Computed values

At the vdW-DF level, Ir<sub>4</sub>Cd [R-3m] ((0001) in-plane biaxial strain of +1.5%, no out-of-plane cell relaxation) shows a density of states within about 0.2 eV of the Fermi energy of 1.042 states/eV per atom, an elastic strain energy of 13.04 meV per atom and an average of the two in-plane principal stresses (tension taken as positive) of 7.659 GPa.